LaCoC(010) slab in P21/c, film thickness 6.2 Å; HSE12s+SOC; electron affinity 2.32 eV
Bi2S2Se, 2D slab; r²SCAN; electron affinity 5.22 eV